crystal	space group	system	functional	ΔE_sub [eV]
orthorhombic Pt2Al	Pnma, No. 62	Zn at the Al position, 1 in 8	GGA-PBEsol	1.3